Calculated properties

Task: estimate the PET-OMat-S (machine-learned potential) result for Cd₆TeS₅ (P1).
Answer: B0 55 GPa